First-principles data

mTASK run on Zr₄AlFe₁₅Au₄ in R3m finished: density of states N(E) averaged over approximately EF ± 0.4 eV = 0.650 states/eV per atom, spin polarization around the Fermi energy = -37.49 %, largest atomic spin magnetic moment = 2.805 μ_B
AM05 run on Ti₄TaV₃C₄ in R3m, zirconium dopant on a titanium site (site 2 of 2), 1-in-8 replacement finished: density of states N(E) averaged over approximately EF ± 0.4 eV = 0.821 states/eV per atom
DFT (PBEsol) run on Co₃Ni₅ in Cmmm, gold dopant on a nickel site (site 3 of 3), 1-in-20 replacement finished: density of states N(E) averaged over approximately EF ± 0.4 eV = 1.244 states/eV per atom, spin polarization around the Fermi energy = -71.06 %, net μ_spin per cell = 32.6 μ_B, largest atomic spin magnetic moment = 1.733 μ_B
r2SCAN+SOC run on NbW₅Mo₂ in C2/m finished: density of states N(E) averaged over approximately EF ± 0.4 eV = 0.421 states/eV per atom
r2SCAN+SOC run on cubic trivanadium silicide finished: density of states N(E) averaged over approximately EF ± 0.4 eV = 1.181 states/eV per atom
r2SCAN meta-GGA run on Nb₈Mn₃Fe₅ in Pm3̄m finished: density of states N(E) averaged over approximately EF ± 0.4 eV = 0.717 states/eV per atom, spin polarization around the Fermi energy = 31.33 %, largest atomic spin magnetic moment = 1.908 μ_B, ΔE_mix vs. Pm3̄m NbMn and Pm3̄m NbFe = 14.80 meV atom⁻¹
DFT (PBEsol) run on Ga₈Ge in C2/m finished: density of states N(E) averaged over approximately EF ± 0.4 eV = 0.400 states/eV per atom
r2SCAN meta-GGA run on Ti4CrAlC2 in P-6m2 finished: density of states N(E) averaged over approximately EF ± 0.4 eV = 0.519 states/eV per atom, spin polarization around the Fermi energy = 15.85 %, largest atomic spin magnetic moment = 3.133 μ_B
vdW-DF-cx run on FeIr₂ in P2₁/m, neutral interstitial hydrogen, cell size N_atoms = 24 finished: density of states N(E) averaged over approximately EF ± 0.4 eV = 1.038 states/eV per atom, spin polarization around the Fermi energy = 0.45 %, net μ_spin per cell = 0.118 μ_B, largest atomic spin magnetic moment = 2.241 μ_B
SOGGA run on D03 Fe₃Ga in Fm3̄m finished: density of states N(E) averaged over approximately EF ± 0.4 eV = 0.980 states/eV per atom, spin polarization around the Fermi energy = -25.49 %, largest atomic spin magnetic moment = 2.362 μ_B; vs observed: ordered moment = 2.18 μB (for Fe, 298 K, site D)
DFT (PBEsol) run on NbWSe₂Te₂ in P3m1, vanadium dopant on a niobium site (next to 3 Se and 3 Te), 25% V doping finished: density of states N(E) averaged over approximately EF ± 0.4 eV = 0.432 states/eV per atom, spin polarization around the Fermi energy = -2.21 %, largest atomic spin magnetic moment = 1.112 μ_B
DFT-LDA run on Bi3S4 in R-3m, P substituting for S (3-fold site), 1 in 16 finished: density of states N(E) averaged over approximately EF ± 0.4 eV = 0.335 states/eV per atom
DFT (PBEsol) run on Mg₂ScCu₉ in C2/m finished: density of states N(E) averaged over approximately EF ± 0.4 eV = 0.478 states/eV per atom
DFT (PBEsol) run on BaCaGa in P4/nmm finished: density of states N(E) averaged over approximately EF ± 0.4 eV = 1.258 states/eV per atom
DFT (PBEsol) run on Ti5Cu2Al3 in P-1, neutral Ti-on-Al antisite (next to 3 Al, 1 Cu and 8 Ti), 30-atom cell finished: density of states N(E) averaged over approximately EF ± 0.4 eV = 0.982 states/eV per atom
TASK run on FeAuZn in P4/nmm finished: density of states N(E) averaged over approximately EF ± 0.4 eV = 0.427 states/eV per atom, spin polarization around the Fermi energy = -42.27 %, largest atomic spin magnetic moment = 2.949 μ_B
OFR2 run on Ti4BN2 in Cmcm finished: density of states N(E) averaged over approximately EF ± 0.4 eV = 0.466 states/eV per atom
DFT (PBEsol) run on SrMgAu₂Ga₂ in P3̄m1 (remark: doubtful) finished: density of states N(E) averaged over approximately EF ± 0.4 eV = 0.393 states/eV per atom
AM05 run on Nb₁₄MoRh in P4/mmm, neutral vacant niobium site (site 2 of 5), cell size N_atoms = 32 finished: density of states N(E) averaged over approximately EF ± 0.4 eV = 1.001 states/eV per atom
DFT (PBEsol) run on CoCuAl₃ in R3m, neutral vacant cobalt site, cell size N_atoms = 35 finished: density of states N(E) averaged over approximately EF ± 0.4 eV = 0.647 states/eV per atom, spin polarization around the Fermi energy = -13.29 %, net μ_spin per cell = 3.873 μ_B, largest atomic spin magnetic moment = 0.712 μ_B
HSE06 hybrid DFT run on CaSc₂Zr₃N₆ in P1̄, titanium dopant on a zirconium site (site 2 of 2), 1-in-9 replacement finished: density of states N(E) averaged over approximately EF ± 0.4 eV = 0.181 states/eV per atom
TASK run on Nb3Au2 in I4/mmm, Pt substituting for Nb (next to 2 Au and 12 Nb), 1 in 15 finished: density of states N(E) averaged over approximately EF ± 0.4 eV = 0.656 states/eV per atom
r2SCAN-L run on cubic Laves phase TiCo₂ finished: density of states N(E) averaged over approximately EF ± 0.4 eV = 1.383 states/eV per atom
r2SCAN meta-GGA run on Ti₂WCo in Cmmm finished: density of states N(E) averaged over approximately EF ± 0.4 eV = 0.792 states/eV per atom, spin polarization around the Fermi energy = 10.31 %, arithmetic mean of the Voigt and Reuss shear moduli = 71.32 GPa, isotropic Young's modulus in the Voigt–Reuss–Hill (VRH) scheme = 188.6 GPa, largest atomic spin magnetic moment = 1.200 μ_B, Poisson's ratio from the Hill-averaged bulk and shear moduli = 0.322